Relaxed structures from a DFT study of interstitial Ni in Al7BN8 (Cm)

They can include metastable forms and reference structures, such as a clean host or a free molecule. Learned potentials proposed many of the starting structures, and made any amorphous part.

A periodic cell (Al105B15N120Ni, charge -1, atomic moments summing to 0.5 μB), relaxed in r2SCAN with forces of up to 0.10 eV/Å left:
241
Lattice="9.7746 -9.1373 5.2844 -9.7746 -9.1373 -5.2844 4.8652 -9.1373 -10.5552" pbc="T T T"
Al 0.039 -22.857 -13.13
Al 0.058 -19.786 -13.137
N -1.858 -19.682 -13.094
N -1.864 -16.878 -13.093
Al 0.052 -16.76 -13.138
Al -4.827 -16.74 -13.141
Al 0.056 -13.696 -13.135
N 0.794 -21.318 -12.285
B -2.443 -18.284 -12.288
N 0.642 -18.271 -12.274
N -4.238 -15.229 -12.278
Al -2.392 -15.218 -12.281
N 0.82 -15.233 -12.301
N -1.932 -12.172 -10.766
N -1.927 -18.282 -10.722
N 2.994 -15.244 -10.686
N 2.954 -21.303 -10.64
Al -0.028 -18.264 -10.561
Al -4.911 -15.23 -10.562
N -1.735 -15.223 -10.568
N 3.115 -24.368 -10.522
Al 0.108 -21.316 -10.532
Al 4.855 -21.316 -10.543
N 3.117 -18.27 -10.524
Al 0.136 -15.226 -10.54
Al -0.034 -12.21 -10.549
N 3.146 -12.18 -10.534
Al 4.861 -9.145 -10.548
N -4.328 -16.759 -9.678
Al -2.442 -16.714 -9.717
N -4.292 -13.729 -9.653
Al -2.398 -13.73 -9.65
N 0.682 -13.694 -9.676
Al 2.529 -13.686 -9.663
N 5.481 -25.917 -9.636
Al 2.478 -22.874 -9.635
N 5.479 -22.819 -9.637
N 0.583 -19.764 -9.632
Al 2.468 -19.752 -9.63
N 5.48 -19.82 -9.632
N 0.606 -16.777 -9.637
Al 2.483 -16.778 -9.638
N 5.493 -16.729 -9.633
N 5.494 -13.737 -9.637
N 0.585 -10.701 -9.629
Al 2.474 -10.71 -9.634
N 5.499 -10.638 -9.64
N -1.607 -13.152 -8.103
Al 4.948 -22.853 -7.856
Al 0.058 -19.809 -7.85
Al 4.942 -19.783 -7.856
N -1.892 -16.858 -7.913
Al 4.949 -16.764 -7.856
Al 0.038 -16.745 -7.865
Al -4.813 -13.707 -7.875
Al 4.953 -13.701 -7.858
Al 0.162 -13.621 -7.894
Al -4.837 -10.657 -7.871
Al 0.042 -10.653 -7.851
Al 4.957 -10.677 -7.869
N 3.028 -22.968 -7.794
N 7.915 -22.721 -7.822
N 7.915 -19.903 -7.819
Al 9.83 -19.814 -7.849
N 3.024 -19.665 -7.794
N 3.035 -16.878 -7.796
Al 9.826 -16.751 -7.846
N 7.912 -16.623 -7.795
N 7.906 -13.836 -7.796
N 3.043 -13.592 -7.804
N -6.745 -10.779 -7.812
N 3.053 -10.778 -7.802
N -1.873 -10.358 -7.782
N 3.029 -7.488 -7.795
B -2.726 -15.573 -7.594
N -4.218 -15.363 -7.096
N 0.653 -21.321 -6.993
Al 2.494 -21.318 -6.978
N 5.686 -21.315 -7.026
B 7.337 -21.303 -6.993
N 10.421 -21.323 -6.985
N 0.81 -18.271 -7.013
B 2.446 -18.273 -6.993
N 5.537 -18.274 -6.993
Al 7.378 -18.274 -6.981
N 10.578 -18.283 -6.997
N 0.63 -15.223 -7.003
Al 2.482 -15.232 -6.984
N 5.7 -15.232 -7.012
B 7.328 -15.231 -6.994
N 10.419 -15.232 -6.993
B -7.319 -12.189 -7.009
N -4.248 -12.169 -7.005
B 2.47 -12.15 -6.977
N 5.542 -12.187 -6.997
Al 7.38 -12.185 -6.984
N 0.896 -12.136 -6.991
Al -2.415 -11.964 -6.993
N -4.088 -9.117 -7.022
B -2.433 -9.086 -7.032
N 0.648 -9.131 -6.999
Al 2.486 -9.141 -6.993
N 5.696 -9.147 -7.031
Ni -1.887 -14.264 -6.57
N 2.986 -18.275 -5.4
N 12.736 -18.291 -5.362
N 7.86 -15.228 -5.399
N -6.792 -12.185 -5.409
N 3.01 -12.175 -5.391
N -1.914 -9.112 -5.388
N 2.964 -6.092 -5.4
N 3.131 -21.315 -5.254
Al 5.013 -21.318 -5.262
Al 0.12 -18.267 -5.255
Al 4.883 -18.277 -5.277
N 8.009 -18.272 -5.253
N 3.131 -15.227 -5.257
Al 5.006 -15.23 -5.258
Al 9.76 -15.232 -5.274
Al -4.895 -12.183 -5.286
Al 0.137 -12.186 -5.261
Al 4.892 -12.186 -5.278
N 8.006 -12.183 -5.253
N 3.115 -9.151 -5.268
Al 4.99 -9.164 -5.285
N -6.632 -9.136 -5.263
Al -4.754 -9.13 -5.263
Al -0.018 -9.134 -5.282
Al 0.119 -6.084 -5.259
Al 9.884 -18.285 -5.245
Al 0.021 -15.21 -5.214
N -1.75 -12.155 -5.244
N -1.804 -15.206 -4.902
N 0.607 -19.821 -4.36
Al 2.487 -19.824 -4.371
N 5.5 -19.773 -4.357
Al 7.384 -19.779 -4.365
N 5.49 -16.775 -4.356
Al 7.373 -16.779 -4.363
Al 2.505 -16.724 -4.364
N 10.373 -16.73 -4.353
Al 12.255 -16.726 -4.352
N -4.298 -13.678 -4.355
Al 2.517 -13.726 -4.362
N 5.495 -13.686 -4.354
Al 7.375 -13.677 -4.364
N 10.369 -13.731 -4.352
N -4.271 -10.683 -4.364
N 5.496 -10.689 -4.359
Al 7.375 -10.685 -4.365
Al -7.265 -10.63 -4.379
N 0.605 -10.629 -4.357
Al 2.484 -10.635 -4.369
Al 2.467 -7.657 -4.391
Al -7.277 -7.648 -4.375
N -4.274 -7.584 -4.359
Al -2.392 -7.57 -4.362
N 0.596 -7.636 -4.367
N 0.614 -4.542 -4.357
Al 2.495 -4.532 -4.365
Al -2.39 -16.811 -4.281
N 0.644 -16.745 -4.345
N 0.661 -13.694 -4.332
Al -2.389 -10.66 -4.348
Al -2.419 -13.612 -4.235
Al 0.072 -16.772 -2.577
Al 9.833 -16.755 -2.574
Al 4.951 -16.73 -2.576
Al 0.07 -13.683 -2.574
Al 4.954 -13.725 -2.574
Al 9.836 -13.694 -2.571
Al 0.065 -10.674 -2.578
Al 4.939 -10.684 -2.585
Al 4.846 -7.735 -2.633
Al 0.077 -7.605 -2.583
Al 0.08 -4.582 -2.578
N -1.848 -16.929 -2.451
N 7.919 -16.821 -2.523
N 3.038 -16.622 -2.518
N 3.044 -13.833 -2.515
N 7.92 -13.581 -2.519
N -1.848 -10.769 -2.507
N 7.914 -10.839 -2.51
N 3.024 -10.552 -2.53
N 2.972 -7.784 -2.541
N -1.839 -7.485 -2.522
N -1.836 -4.694 -2.518
N 3.041 -4.441 -2.521
N -1.853 -13.515 -2.429
N 0.662 -18.28 -1.707
Al 2.501 -18.272 -1.702
Al -2.379 -15.23 -1.698
N 0.813 -15.228 -1.737
B 2.452 -15.229 -1.722
N 5.541 -15.226 -1.706
Al 7.38 -15.21 -1.694
N 10.589 -15.226 -1.731
B 12.218 -15.227 -1.711
B -2.424 -12.187 -1.682
N 0.655 -12.178 -1.701
Al 2.493 -12.189 -1.703
N 5.702 -12.2 -1.734
B 7.344 -12.197 -1.73
N 5.512 -9.181 -1.716
Al 7.351 -9.233 -1.683
Al -2.382 -9.126 -1.696
N 0.804 -9.146 -1.731
B 2.425 -9.147 -1.728
B -2.416 -6.097 -1.725
N 0.675 -6.095 -1.72
Al 2.519 -6.101 -1.71
Al -2.379 -3.05 -1.696
N 0.83 -3.048 -1.739
N 2.977 -15.231 -0.125
N 7.867 -12.186 -0.113
N 2.973 -9.14 -0.129
Al 0.128 -15.231 0.023
Al 4.878 -15.227 0.007
N 8.019 -15.217 0.03
N 3.137 -12.181 0.019
Al 5.016 -12.188 0.026
Al 9.765 -12.183 0.01
Al 4.874 -9.152 0.005
Al 0.127 -9.138 0.027
N 8.012 -9.138 0.037
Al 0.018 -6.099 -0.005
N 3.153 -6.099 0.019
Al 5.048 -6.118 0.015
Al 0.151 -3.047 0.019
Al 2.497 -13.673 0.906
N 5.503 -13.733 0.926
Al 7.383 -13.733 0.924
Al 2.495 -10.69 0.907
N 5.505 -10.644 0.927
Al 7.386 -10.636 0.932
N 5.498 -7.665 0.933
Al 2.508 -7.585 0.911
Al 2.513 -4.608 0.907
Al 9.85 -10.652 2.706
N 7.936 -10.548 2.771
B 7.356 -9.134 3.593

A periodic cell (Al105B15N120Ni, charge +1, atomic moments summing to 0.9 μB), relaxed in r2SCAN:
241
Lattice="9.7746 -9.1373 5.2844 -9.7746 -9.1373 -5.2844 4.8652 -9.1373 -10.5552" pbc="T T T"
Al 0.027 -22.855 -13.121
Al 0.026 -19.786 -13.121
N -1.904 -19.676 -13.081
N -1.85 -16.863 -13.067
Al 0.061 -16.758 -13.136
Al -4.832 -16.696 -13.129
Al 0.07 -13.692 -13.131
N 0.781 -21.321 -12.286
N 0.628 -18.274 -12.266
N -4.229 -15.203 -12.261
Al -2.39 -15.212 -12.252
N 0.809 -15.231 -12.291
B -2.433 -18.216 -12.249
N 2.981 -15.287 -10.768
N 2.955 -21.321 -10.674
N -1.911 -18.262 -10.664
N -1.896 -12.184 -10.666
N 3.116 -24.35 -10.533
Al 0.08 -21.32 -10.536
Al 4.857 -21.321 -10.532
Al -0.015 -18.269 -10.543
N 3.116 -18.291 -10.533
Al -4.896 -15.215 -10.548
N -1.756 -15.223 -10.523
Al 0.114 -15.234 -10.532
Al -0.001 -12.183 -10.544
N 3.149 -12.183 -10.502
Al 2.498 -13.787 -9.761
Al 2.498 -10.58 -9.761
N 5.569 -13.745 -9.706
N 5.569 -10.622 -9.707
N 5.477 -25.916 -9.621
Al 2.469 -22.865 -9.637
N 5.485 -22.817 -9.622
N 0.583 -19.779 -9.636
Al 2.469 -19.777 -9.638
N 5.485 -19.824 -9.622
N 0.613 -16.771 -9.626
Al 2.493 -16.802 -9.644
N -4.284 -16.719 -9.629
Al -2.401 -16.71 -9.632
N 5.477 -16.726 -9.621
N -4.268 -13.725 -9.628
Al -2.394 -13.73 -9.638
N 0.627 -13.682 -9.614
N 0.627 -10.685 -9.614
N 3.233 -14.063 -8.068
N 3.233 -10.303 -8.068
Al 0.052 -19.815 -7.855
Al 9.835 -16.746 -7.851
Al 5.097 -13.868 -7.94
Al -4.815 -13.693 -7.857
Ni 3.268 -12.183 -7.867
Al -4.815 -10.672 -7.857
Al 5.097 -10.498 -7.941
N 3.027 -22.943 -7.796
Al 4.945 -22.84 -7.844
N 7.928 -22.711 -7.786
N 7.927 -19.93 -7.786
Al 4.946 -19.802 -7.844
Al 9.844 -19.812 -7.847
N 3.027 -19.698 -7.797
N 3.027 -16.983 -7.785
Al 0.066 -16.753 -7.85
Al 4.943 -16.808 -7.845
N -1.849 -16.622 -7.791
N 7.924 -16.641 -7.783
N -1.834 -13.822 -7.79
Al 0.064 -13.755 -7.846
N 7.871 -13.828 -7.797
N -6.728 -10.784 -7.805
Al 0.064 -10.611 -7.847
N -1.834 -10.544 -7.79
N 3.027 -7.383 -7.785
N 5.372 -12.183 -7.063
N 0.643 -21.321 -6.991
Al 2.484 -21.321 -6.97
N 5.714 -21.321 -7
B 7.343 -21.321 -6.988
N 10.439 -21.321 -6.971
N 0.809 -18.289 -7.014
B 2.457 -18.307 -7.015
N 5.546 -18.3 -6.976
Al 7.385 -18.292 -6.966
N 10.583 -18.273 -7.006
Al 2.51 -15.357 -6.99
N 5.747 -15.303 -6.977
B 7.341 -15.288 -6.964
N -4.059 -15.225 -7.013
B -2.436 -15.232 -6.987
N 0.668 -15.239 -6.975
N 10.402 -15.23 -6.982
B -7.301 -12.183 -7.018
N -4.219 -12.183 -6.999
Al -2.39 -12.183 -6.975
Al 7.318 -12.183 -7.001
N -4.059 -9.14 -7.013
B -2.437 -9.133 -6.987
N 0.668 -9.127 -6.975
N 5.747 -9.063 -6.977
Al 2.51 -9.009 -6.99
N 0.742 -12.183 -6.848
B 2.123 -12.183 -6.418
N 12.755 -18.217 -5.484
N 2.981 -18.288 -5.389
N -1.917 -15.226 -5.396
N 7.863 -15.241 -5.379
N -6.753 -12.183 -5.428
N -1.918 -9.141 -5.396
N 2.981 -6.078 -5.389
N 3.138 -21.32 -5.25
Al 0.128 -18.283 -5.257
Al 4.878 -18.289 -5.263
Al -0.023 -15.243 -5.266
Al 9.759 -15.234 -5.259
Al -4.871 -12.183 -5.285
Al 4.84 -12.183 -5.266
N 7.957 -12.183 -5.276
N -6.62 -9.116 -5.27
Al -4.753 -9.124 -5.259
Al -0.023 -9.123 -5.266
Al 0.129 -6.084 -5.258
Al 5.013 -21.32 -5.248
N 8.018 -18.281 -5.237
Al 9.888 -18.269 -5.247
N 3.117 -15.226 -5.247
Al 4.999 -15.244 -5.244
N -1.83 -12.183 -5.218
N 2.875 -12.183 -5.182
N 3.117 -9.139 -5.247
Al 4.999 -9.122 -5.244
Al -0.009 -12.183 -5.094
N 0.614 -19.827 -4.361
Al 2.493 -19.835 -4.362
Al 7.38 -19.775 -4.353
Al -2.395 -16.79 -4.374
N 0.615 -16.731 -4.359
Al 2.495 -16.744 -4.357
Al 12.267 -16.702 -4.359
N 5.462 -13.676 -4.366
Al 7.357 -13.68 -4.365
N 10.357 -13.725 -4.351
N 5.462 -10.69 -4.367
Al 7.357 -10.686 -4.365
Al -7.215 -10.629 -4.412
Al -7.274 -7.647 -4.357
N -4.269 -7.582 -4.358
Al -2.394 -7.577 -4.374
N 0.615 -7.636 -4.359
Al 2.495 -7.622 -4.358
N 0.615 -4.54 -4.362
Al 2.494 -4.531 -4.362
N 5.506 -19.779 -4.344
N 5.491 -16.784 -4.345
Al 7.373 -16.794 -4.348
N 10.387 -16.732 -4.341
N 0.568 -13.75 -4.311
N -4.304 -13.69 -4.347
Al -2.432 -13.693 -4.34
N -4.304 -10.677 -4.347
Al -2.432 -10.674 -4.34
N 0.568 -10.616 -4.311
Al 2.439 -13.824 -4.248
Al 2.438 -10.541 -4.249
Al 0.07 -16.759 -2.583
Al 4.956 -16.744 -2.567
Al 9.841 -16.75 -2.566
Al 4.953 -13.719 -2.566
Al 9.826 -13.688 -2.571
Al 4.953 -10.645 -2.566
Al 0.07 -7.608 -2.583
Al 4.957 -7.621 -2.567
Al 0.082 -4.581 -2.588
N -1.848 -16.857 -2.545
N 7.925 -16.881 -2.506
N 3.042 -16.623 -2.514
N 3.034 -13.845 -2.469
Al 0.039 -13.706 -2.527
N -1.869 -13.578 -2.507
N 7.905 -13.578 -2.526
N -1.869 -10.789 -2.507
N 7.905 -10.788 -2.526
Al 0.039 -10.661 -2.527
N 3.034 -10.521 -2.469
N 3.042 -7.743 -2.514
N -1.848 -7.51 -2.545
N -1.834 -4.693 -2.529
N 3.047 -4.444 -2.52
N 0.839 -3.046 -1.755
N 0.67 -18.267 -1.736
Al 2.506 -18.271 -1.706
Al -2.397 -15.228 -1.7
N 0.819 -15.235 -1.717
B 2.455 -15.235 -1.682
N 5.543 -15.23 -1.708
Al 7.384 -15.227 -1.696
N 10.583 -15.214 -1.73
B 12.232 -15.196 -1.731
B -2.448 -12.183 -1.704
N 0.648 -12.183 -1.699
Al 2.49 -12.183 -1.672
N 5.694 -12.182 -1.733
B 7.328 -12.183 -1.717
Al -2.397 -9.138 -1.7
N 0.819 -9.132 -1.717
B 2.455 -9.131 -1.683
N 5.543 -9.135 -1.708
Al 7.384 -9.139 -1.696
B -2.414 -6.126 -1.738
N 0.67 -6.099 -1.736
Al 2.506 -6.094 -1.706
Al -2.359 -3.046 -1.71
N 2.98 -15.233 -0.101
N 7.862 -12.183 -0.125
N 2.98 -9.134 -0.101
Al 0.018 -18.262 -0.024
Al 0.127 -15.226 0.037
Al 4.882 -15.225 0.012
N 8.026 -15.227 0.025
N 3.139 -12.184 0.042
Al 5.016 -12.183 0.033
Al 9.762 -12.184 0.008
Al 0.128 -9.141 0.037
Al 4.882 -9.141 0.011
N 8.026 -9.139 0.025
Al 0.018 -6.104 -0.024
N 3.155 -6.113 0.014
Al 5.021 -6.106 0.025
Al 0.19 -3.046 0.006
Al 2.502 -13.674 0.93
N 5.506 -13.73 0.928
Al 7.387 -13.735 0.914
Al 2.502 -10.693 0.931
N 5.506 -10.636 0.928
Al 7.387 -10.631 0.915
Al 2.501 -7.582 0.927
N 5.505 -7.647 0.926
Al 2.56 -4.6 0.872
Al 9.857 -10.648 2.697
N 7.94 -10.536 2.756
B 7.36 -9.103 3.546

A periodic cell (Al105B15N120Ni, charge +3, atomic moments summing to 1 μB), relaxed in r2SCAN with forces of up to 0.15 eV/Å left:
241
Lattice="9.7746 -9.1373 5.2844 -9.7746 -9.1373 -5.2844 4.8652 -9.1373 -10.5552" pbc="T T T"
N -1.793 -17.116 -13.152
Al -4.811 -16.76 -13.16
Al 0.06 -22.862 -13.135
Al 0.066 -19.821 -13.134
N -1.859 -19.74 -13.081
N 0.819 -21.338 -12.288
B -2.412 -18.384 -12.318
N 0.67 -18.321 -12.259
Al -2.282 -15.622 -12.34
N 0.827 -15.281 -12.293
N -4.147 -15.161 -12.262
Ni -2.948 -13.632 -11.607
N -1.925 -12.091 -10.752
N 2.971 -21.322 -10.671
N -1.906 -18.287 -10.683
N 2.952 -15.232 -10.668
Al -0.006 -18.297 -10.553
N -1.772 -15.217 -10.572
Al 4.864 -15.224 -10.553
Al 0.027 -12.159 -10.574
N 3.133 -24.361 -10.525
Al 0.115 -21.327 -10.535
N 3.126 -18.279 -10.521
Al -4.919 -15.259 -10.54
Al 0.166 -15.241 -10.545
N 3.099 -12.183 -10.536
Al 2.47 -22.87 -9.659
Al 2.47 -19.772 -9.651
N -4.159 -13.697 -9.74
N 5.507 -25.909 -9.632
N 5.499 -22.813 -9.644
N 0.599 -19.783 -9.626
N 5.482 -19.818 -9.628
Al -2.394 -16.763 -9.622
N 0.585 -16.782 -9.632
Al 2.48 -16.793 -9.636
N -4.267 -16.723 -9.642
N 5.482 -16.721 -9.63
N 0.544 -13.671 -9.634
Al 2.477 -13.672 -9.639
N 5.477 -13.728 -9.632
N 0.592 -10.678 -9.637
Al 2.489 -10.684 -9.64
N 5.484 -10.639 -9.636
Al -2.278 -13.812 -9.428
N 7.992 -23.167 -7.901
Al 4.886 -22.848 -7.939
Al 0.057 -19.811 -7.851
Al 4.883 -19.688 -7.896
Al 4.935 -16.728 -7.857
Al 9.842 -16.726 -7.854
Al 4.938 -13.687 -7.854
Al 4.947 -10.682 -7.858
N 3.036 -22.948 -7.793
N 7.897 -19.822 -7.757
Al 9.863 -19.791 -7.841
N 3.012 -19.668 -7.796
N 3.022 -16.878 -7.794
Al 0.073 -16.743 -7.844
N -1.847 -16.619 -7.794
N 7.923 -16.582 -7.807
N 7.914 -13.838 -7.798
Al -4.804 -13.69 -7.849
Al 0.122 -13.706 -7.81
N 3.014 -13.577 -7.799
N -6.737 -10.794 -7.814
N 3.032 -10.778 -7.798
Al -4.83 -10.654 -7.832
Al 0.088 -10.64 -7.845
N -1.831 -10.531 -7.776
N 3.069 -7.46 -7.78
N -1.799 -13.825 -7.693
N 0.644 -21.321 -6.984
Al 2.47 -21.305 -6.979
N 10.387 -21.349 -7.014
N 5.732 -21.19 -6.969
N 0.81 -18.276 -7.008
B 2.43 -18.262 -6.986
N 10.578 -18.267 -6.997
N 5.529 -18.243 -6.982
Al 7.362 -18.131 -6.951
N -4.054 -15.221 -7.033
N 0.662 -15.236 -6.981
Al 2.5 -15.229 -6.969
N 5.698 -15.214 -7.008
B 7.333 -15.199 -7
N 10.427 -15.228 -6.979
B -7.316 -12.175 -7.003
N -4.216 -12.182 -7.01
N 0.827 -12.167 -7
B 2.453 -12.172 -6.982
N 5.529 -12.184 -6.984
Al 7.369 -12.217 -6.967
N -4.055 -9.131 -7.015
B -2.429 -9.114 -6.974
N 0.672 -9.125 -6.992
Al 2.509 -9.134 -6.97
N 5.712 -9.137 -7.017
B -2.425 -15.255 -6.942
Al -2.376 -12.154 -6.936
B 7.226 -20.734 -6.824
N 2.967 -18.274 -5.396
N 12.742 -18.267 -5.381
N -1.911 -15.243 -5.386
N 7.862 -15.219 -5.393
N -6.784 -12.198 -5.422
N 2.98 -12.179 -5.395
N -1.896 -9.138 -5.397
N 2.992 -6.08 -5.393
Al 0.113 -18.274 -5.251
Al 4.856 -18.233 -5.265
Al -0.006 -15.232 -5.265
Al 9.76 -15.222 -5.267
Al -4.885 -12.191 -5.278
Al 4.877 -12.183 -5.266
N -6.621 -9.181 -5.291
Al -4.746 -9.154 -5.263
Al 5.017 -9.153 -5.253
Al 0.005 -9.137 -5.274
Al 0.121 -6.093 -5.255
N 3.114 -21.318 -5.249
Al 4.936 -21.232 -5.191
N 8.013 -18.253 -5.237
Al 9.901 -18.253 -5.24
N 3.136 -15.228 -5.248
Al 5.01 -15.214 -5.248
N -1.74 -12.18 -5.23
Al 0.137 -12.178 -5.237
N 8.016 -12.19 -5.246
N 3.145 -9.132 -5.247
N 0.595 -19.825 -4.354
Al 2.463 -19.816 -4.357
Al -2.394 -16.793 -4.354
N 0.605 -16.731 -4.354
Al 2.481 -16.714 -4.364
Al 12.264 -16.709 -4.355
N -4.266 -13.684 -4.361
Al -2.385 -13.676 -4.352
N 0.617 -13.733 -4.356
Al 2.498 -13.736 -4.36
Al -7.271 -10.656 -4.38
N -4.263 -10.696 -4.359
Al 7.378 -10.708 -4.351
N 0.625 -10.627 -4.353
Al 2.503 -10.628 -4.355
Al -7.252 -7.698 -4.429
Al 2.489 -7.655 -4.355
N -4.255 -7.603 -4.375
Al -2.372 -7.588 -4.37
N 0.617 -7.635 -4.358
N 0.598 -4.543 -4.356
Al 2.461 -4.537 -4.364
N 5.492 -19.73 -4.329
Al 7.354 -19.671 -4.272
N 5.501 -16.762 -4.348
Al 7.377 -16.747 -4.34
N 10.386 -16.715 -4.338
N 5.496 -13.674 -4.346
Al 7.374 -13.67 -4.35
N 10.378 -13.731 -4.341
Al -2.38 -10.69 -4.349
N 5.5 -10.685 -4.346
Al 0.07 -16.769 -2.579
Al 9.846 -16.755 -2.563
Al 4.955 -16.735 -2.573
Al 0.083 -13.696 -2.579
Al 4.958 -13.717 -2.572
Al 9.834 -13.692 -2.567
Al 0.087 -10.676 -2.579
Al 4.96 -10.652 -2.568
Al -4.731 -7.698 -2.606
Al 0.083 -7.607 -2.579
Al 4.953 -7.635 -2.569
Al -4.754 -4.632 -2.588
Al 0.064 -4.584 -2.575
N 3.067 -4.457 -2.553
N -1.846 -16.884 -2.511
N 7.932 -16.871 -2.504
N 3.039 -16.637 -2.529
N 3.042 -13.837 -2.513
N -1.833 -13.586 -2.515
N 7.922 -13.579 -2.506
N -1.827 -10.798 -2.514
N 7.919 -10.789 -2.508
N 3.045 -10.539 -2.504
N 3.044 -7.743 -2.52
N -1.836 -7.502 -2.516
N -1.856 -4.707 -2.518
N 0.656 -18.28 -1.714
Al 2.495 -18.285 -1.718
Al -2.374 -15.229 -1.7
N 0.829 -15.235 -1.742
B 2.459 -15.245 -1.739
N 5.549 -15.229 -1.716
Al 7.384 -15.223 -1.693
N 10.61 -15.222 -1.723
B 12.222 -15.226 -1.701
B -2.42 -12.194 -1.722
N 0.674 -12.186 -1.711
Al 2.513 -12.191 -1.689
N 5.701 -12.184 -1.722
B 7.33 -12.187 -1.706
Al -2.358 -9.161 -1.697
N 0.83 -9.139 -1.734
B 2.457 -9.146 -1.715
N 5.546 -9.136 -1.708
Al 7.384 -9.148 -1.688
B -2.409 -6.121 -1.718
N 0.662 -6.09 -1.715
Al 2.504 -6.098 -1.707
Al -2.389 -3.056 -1.712
N 0.827 -3.052 -1.74
N 2.995 -15.271 -0.153
N 7.852 -12.184 -0.106
N 2.981 -9.138 -0.111
Al 0.137 -15.235 0.004
Al 4.894 -15.248 -0.008
N 8.027 -15.232 0.028
Al -0.002 -12.174 -0.013
Al 5.017 -12.189 0.034
Al 9.748 -12.182 0.012
Al 0.135 -9.125 0.016
Al 4.88 -9.134 0.006
N 8.014 -9.142 0.035
N 3.144 -6.088 0.014
Al 5.018 -6.091 0.028
Al 0.125 -3.05 0.018
Al 0.003 -0.006 0.001
N 3.134 -12.2 0.067
Al 2.508 -13.744 0.869
N 5.5 -13.749 0.917
Al 7.389 -13.746 0.915
Al 2.487 -10.682 0.896
N 5.479 -10.635 0.936
Al 7.372 -10.629 0.922
Al 2.499 -7.571 0.905
N 5.501 -7.64 0.923
Al 2.496 -4.605 0.91
Al 9.835 -10.653 2.709
N 7.913 -10.54 2.77
B 7.35 -9.128 3.571

A periodic cell (Al42B6N48Ni, charge +2, atomic moments summing to 1.8 μB), relaxed in r2SCAN with forces of up to 0.19 eV/Å left:
97
Lattice="9.7657 0 0.0055 4.8829 -9.1373 0.0027 -0.0177 0 -10.5579" pbc="T T T"
Al 4.872 -9.112 -10.546
Al 9.866 -9.105 -10.524
Al 4.992 -6.109 -10.539
N 12.91 -6.093 -10.53
Al 4.866 -3.023 -10.54
Al 9.951 -3.046 -10.535
N 3.122 -0.004 -10.537
N 8.004 -3.056 -10.391
Al 7.305 -4.726 -9.801
Al 2.567 -4.582 -9.68
N 10.476 -4.601 -9.689
Al 2.491 -1.484 -9.652
Al 7.293 -1.446 -9.67
Al 7.381 -7.667 -9.638
N 5.504 -7.627 -9.612
N 10.365 -7.571 -9.601
Al 12.25 -7.544 -9.614
N 5.474 -4.54 -9.618
N 5.454 -1.521 -9.602
N 10.359 -1.482 -9.612
Ni 8.381 -3.225 -8.257
N 8.174 -5.006 -8.131
Al 10.114 -4.765 -7.905
N 7.914 -7.839 -7.774
Al 4.974 -7.555 -7.84
Al 9.817 -7.641 -7.832
N 12.838 -7.448 -7.768
N 3.03 -4.663 -7.791
Al 4.963 -4.542 -7.827
Al 4.882 -1.451 -7.839
N 2.978 -1.414 -7.784
Al 9.97 -1.41 -7.814
N 7.888 -1.504 -7.718
N 5.715 -9.07 -6.955
B 7.347 -9.122 -6.964
N 10.418 -9.127 -6.955
Al 7.404 -6.221 -6.976
N 5.575 -6.04 -6.975
N 10.314 -3.085 -7.04
Al 2.471 -3.047 -6.975
Al 12.243 -9 -6.901
N 10.673 -6.183 -6.942
B 12.264 -6.135 -6.925
N 5.695 -2.943 -6.943
B 7.137 -2.606 -6.676
N 7.863 -9.124 -5.378
N 12.776 -6.068 -5.365
N 7.818 -2.938 -5.359
N 8.02 -6.053 -5.258
N 3.086 -3.022 -5.251
Al 9.742 -3.019 -5.259
Al 5 -9.093 -5.211
Al 9.754 -9.111 -5.234
N 12.891 -9.094 -5.197
Al 4.901 -6.059 -5.248
Al 9.894 -6.082 -5.224
Al 4.947 -3.008 -5.176
Al 7.382 -7.563 -4.358
N 10.362 -4.514 -4.361
N 10.359 -1.526 -4.351
N 5.506 -7.554 -4.335
N 10.385 -7.619 -4.329
Al 12.262 -7.6 -4.314
N 5.491 -4.552 -4.336
Al 7.358 -4.574 -4.349
Al 2.484 -4.518 -4.346
Al 2.476 -1.527 -4.347
N 5.482 -1.467 -4.307
Al 7.354 -1.401 -4.253
Al 4.959 -7.608 -2.562
Al 9.839 -7.589 -2.563
Al 9.842 -4.564 -2.573
Al 4.964 -4.541 -2.551
Al 9.849 -1.491 -2.557
N 12.809 -7.728 -2.487
N 7.924 -7.487 -2.539
N 7.928 -4.66 -2.51
N 3.045 -4.42 -2.51
N 3.032 -1.641 -2.512
Al 4.945 -1.513 -2.532
N 7.932 -1.376 -2.444
N 5.547 -9.118 -1.699
Al 7.384 -9.124 -1.701
N 10.595 -9.114 -1.705
B 12.222 -9.096 -1.687
N 5.716 -6.08 -1.728
B 7.348 -6.134 -1.747
N 10.438 -6.076 -1.723
Al 12.273 -6.073 -1.69
B 2.469 -3.028 -1.724
N 5.563 -3.028 -1.678
Al 7.397 -3.032 -1.664
N 10.59 -3.027 -1.735
N 7.889 -6.168 -0.22
N 12.754 -9.096 -0.087
N 3 -3.019 -0.125
Al 9.79 -6.091 -0.012
